Computed values

* TaGa2Al in I-4m2: HSE calculated electronic band gap 0.00 eV
* Tl2Ti5O11 in C2/m: r²SCAN+U+rVV10 shear modulus 58 GPa, elastic modulus (E) 151 GPa
* SnTa2TeO10 in P1, (100) surface: r²SCAN (remark: may be polar) surface energy γ 1.16 J/m²
* Ru2Ga5Ge in Pnnm: GGA-PBEsol cell volume per atom 17.3 Å³ per atom